First-principles data

With PBEsol+D3(BJ), we obtain for C4H12CuN2O4 (space group P2_1/c) (under 0.5 GPa pressure) a directional harmonic mean hole mass ⟨1/mh*⟩⁻¹ of 5.003 mₑ and a maximum local spin moment of 0.555 μB.

With HLE16, we obtain for Pt3Si3Ti2Zr (space group P3m1) ((0001) in-plane biaxial strain of -1%) a directional harmonic mean hole mass ⟨1/mh*⟩⁻¹ of 0.732 mₑ.

With HSE12s, we obtain for MnNiO8Se2 (space group P-3m1) (remark: not the ground state) a directional harmonic mean hole mass ⟨1/mh*⟩⁻¹ of 1.667 mₑ, a polycrystalline shear modulus in the Voigt-Reuss-Hill approximation of 35.57 GPa, a polycrystalline Young's modulus (Hill) of 94.87 GPa, a stiffness matrix element C11 of 188.3 GPa, a stiffness matrix element C12 of 91.38 GPa and a stiffness matrix element C13 of 57.27 GPa.

With rSCAN, we obtain for BeHg3S4 (space group P-43m) a directional harmonic mean hole mass ⟨1/mh*⟩⁻¹ of 0.881 mₑ and a median optical transition energy of 4.697 eV.

With r²SCAN, we obtain for MgS4Se2Zn5 (space group P3m1) (under 3 GPa pressure) a directional harmonic mean hole mass ⟨1/mh*⟩⁻¹ of 0.456 mₑ.

Calculations on K3SeTaTe3 (space group R3m) with GGA-PBEsol yield a directional harmonic mean hole mass ⟨1/mh*⟩⁻¹ of 0.643 mₑ.

With LMBJ, we obtain for Ba2GaAgO4 (space group P4/mmm) a directional harmonic mean hole mass ⟨1/mh*⟩⁻¹ of 0.845 mₑ.

Calculations on CaTlInPbBr6 (space group R3) with SCAN yield a directional harmonic mean hole mass ⟨1/mh*⟩⁻¹ of 5.771 mₑ.